Computed values

formula; space group; case; theory; lattice parameter a [Å]; cell length b [Å]; length of lattice vector c [Å]; D_calc [g/cm3]; nearest-neighbor distance averaged over all atoms [Å]; minimum first-shell coordination distance d_min of As [Å]
InAl3P2As2; Pmm2, #25; -0.8% uniaxial strain parallel to [100]; r²SCAN; 3.973; 4.018; 11.42; 3.714; 2.423; 2.443